amorphous In-Zn oxide (In:Zn = 1:5), O atom (bonded to 1 In and 3 Zn; 2.80 Å from the defect) at an O vacancy holding one H (charge +1; as H on metal; the missing O was bonded to 2 In and 1 Zn; nearest metals Zn at 2.0 Å, In at 2.1 Å, In at 2.5 Å, Zn at 2.8 Å and Zn at 3.2 Å)
functional: LAK on r²SCAN geometries
remark: such values missed their lab check; a learned potential made the glass
quadrupole coupling C_Q of ¹⁷O: 3.97 MHz

amorphous multicomponent oxide with In, Ga and Zn cations in a mole ratio of 1:4:1, O atom (bonded to 3 Ga and 1 Zn; 3.12 Å from the defect) at an O vacancy holding one H (charge +1; as H on metal; the missing O was bonded to 1 In, 2 Ga and 1 Zn; nearest metals Ga at 1.8 Å, Zn at 2.1 Å, Ga at 2.3 Å, In at 2.4 Å and Ga at 3.5 Å)
functional: LAK on r²SCAN geometries
remark: such values missed their lab check; a learned potential made the glass
quadrupole coupling C_Q of ¹⁷O: 3.13 MHz